Computed values

- ligand exchange reaction [Al(H₂O)₆]³⁺ + CH₃O₃S⁻ → [Al(CH₃O₃S)(H₂O)₅]²⁺ + H₂O in water, ligand, in any protonation state: methanesulfonate: PBE0-D3(BJ)/SMD//B3LYP-D4 with 12 explicit outer waters (remark: the same calculation in ωB97M-V/SMD missed its lab check; the method's mean absolute error on like measurements is 2.2 log units) log10 K_assoc at T = 25 °C 1.1
- aqueous Sn-O scission with F⁻ as the etching species (Sn(OH)₃-OSn(OH)₃ cluster for SnO₂), 6 further explicit waters, etchant at 1 mol/L, a path on which the metal first binds the new group: LC-ωPBE-D3(BJ)/SMD//B3LYP-D4 (remark: this method missed its lab check; rough, as its top isn't a saddle; a lower path may exist; the metal has fewer neighbors than in many solids, so may react far more easily than its film; the metal may hold too few waters; ωB97M-V's barriers on metals are below measured ones; forms with a further bridge, which can be much lower, were left out) Gibbs energy of activation at 25 °C taken as the largest increase from the reactants or any preceding minimum 79.1 kJ mol⁻¹, log10 of the per-bond transition state theory rate in s⁻¹ at 25 °C in 1 M etchant -1.1
- dissociation of adsorbed CH₃OH into adsorbed CH₂OH and H on Mo(110) with 1.7 preadsorbed ethylbenzene molecules per nm², 1.75 nm² cell, PhEt: ethylbenzene: harmonic transition-state theory on rev-vdW-DF2 (remark: this method missed its lab check on clean surfaces' barriers; the search may have missed a lower arrangement of the layer; any barrier to entering the layer is left out) log10 γ (reaction probability per gas-phase collision with the surface, no blocking by the layer, 300 °C) -3.2
- oxygen interstitial close to the amorphous SiO₂/amorphous InGaZnO₄ interface, 3.0 Å into the amorphous InGaZnO4 from interface 2, bonded to 1 In + 1 O at charge +1, bonded to 3 In at charge -2: HSE06 (remark: one site in one model) net spin polarization N↑ − N↓ in charge state +1 1 Bohr magnetons, distance from the O atom to its nearest bonded neighbour, O, charge state +1 1.297 Å, q_IAO(O), charge state +1 -0.25 e, largest Hirshfeld atomic magnetic moment, on O, in charge state +1 0.53 Bohr magnetons
- amorphous SiO2 with 4.1 OH per nm², reaction [CH3O3S]* + Hf(NMe2)4 → NMe2* + [CH3O3S]Hf(NMe2)3 (Hf(NMe2)4 = tetrakis(dimethylamido)hafnium) at a full inhibitor layer of methanesulfonic acid (bound by MeSO3H + OH* → CH3SO3* + H2O; 3.4 per nm²), 1.45 nm² cell: HSE06-D3(BJ)//r2SCAN+rVV10 (remark: not checked against measurements; an unconfirmed saddle; one patch of a glass that a learned potential made; the slab has a lower form) E_TS relative to the separated reactants -0.06 eV, E_a from the adsorbed state 0.82 eV
- reduced-density amorphous InGaZnO₄ (ρ = 5.53 g cm⁻³), O atom (bonded to 3 In and 1 Zn at 1.99 to 2.43 Å), defect-free, quenched sample 6: r2SCAN (remark: such values missed their lab check; a learned potential made the glass) C_Q(¹⁷O) 2.01 MHz, EFG tensor asymmetry 0.63
- cubic yttrium(III) oxide [Ia-3], vacancy on the O sublattice neighboring a vacancy on the O sublattice, charge +1, spin 1/2, about C2 symmetry, nucleus: O with 4 Y at 2.23 to 2.34 Å, 4.68 Å from the atom with the most spin, mean of 2 alike: r2SCAN on HSE06 geometries ¹⁷O NQCC -0.76 MHz, Voronoi spin population of the atom -0.022 electrons
- the reaction CH3C(C)OH* → CH2C(C)OH* + H* on Rh(211): harmonic transition-state theory on rev-vdW-DF2 (remark: this method missed its lab check on barriers) log10 k_f(200 °C) in s⁻¹ 9.6, log10 k_f(300 °C) in s⁻¹ 10.1, log10 k_f(400 °C) in s⁻¹ 10.4, log10 of the site-normalized backward rate constant in s⁻¹ at unit coverages, 300 °C 7.0